Computed values

ordered Ga0.875Al0.125As in F-43m, No. 216, Ru in an interstitial position, chemically ordered alloy
functional: HSE
Ru–Ga nearest-neighbour bond length for charge +2: 2.58 Å
Ru–Al nearest-neighbour bond length for charge +1: 2.56 Å